First-principles data

PET-OMAD-S (machine-learned potential) run on triclinic AlPS₂TeSe (P1, triclinic) finished: average volume per atom = 25 Å³/atom
DFT-PBEsol run on monoclinic Sc₃GaN₄ (C2/m, monoclinic) finished: average volume per atom = 11 Å³/atom
mBEEF run on Ga3AlPAs3 (Pmm2), +0.5% biaxial strain in the (001) plane (remark: doubtful: the cell may not be fully relaxed) finished: average volume per atom = 22 Å³/atom
rVV10 run on Sn2PbGeSe2Te2 (Pm), -0.8% biaxial strain in the (001) plane finished: average volume per atom = 31 Å³/atom
DFT-HSE06 run on orthorhombic Co₅Ge (Amm2, orthorhombic) (remark: doubtful: this method may have relaxed the cell to another structure than the given one) finished: average volume per atom = 12 Å³/atom
TM run on hexagonal Zn₂C (P6₃/mmc, hexagonal) finished: average volume per atom = 14 Å³/atom
DFT-r2SCAN run on orthorhombic FrK₄Br₅ (Immm, orthorhombic), uniaxial strain ε = +3.6% along [010] finished: average volume per atom = 41 Å³/atom
DFT-PBEsol run on tetragonal NaKS (P4/nmm, tetragonal) finished: average volume per atom = 27 Å³/atom
TM run on Mg3NSb (Pm-3m), at 15 GPa finished: average volume per atom = 14 Å³/atom
DFT-PBEsol run on orthorhombic magnesium peroxide (MgO₂) (Cmcm, orthorhombic) finished: average volume per atom = 10 Å³/atom
DFT-PBEsol run on orthorhombic RbAgO₂ (Pmmm, orthorhombic) finished: average volume per atom = 17 Å³/atom
GFN1-xTB (tight binding) run on cubic Cu₇Si (Fm3̄m, cubic) finished: average volume per atom = 14 Å³/atom